1. Ba2Ta2O7 (space group C2/m), neutral Ta vacancy, 33-atom cell: DFT-r2SCAN (remark: doubtful) computed maximum bandgap in the neighbourhood of the Fermi energy 2.070 eV
2. Be2Cu4Sn2PS7 (space group Imm2), closely spaced dopants: DFT-HSE06 computed maximum bandgap in the neighbourhood of the Fermi energy 0.466 eV, computed energy gap between occupied and unoccupied states 0.000 eV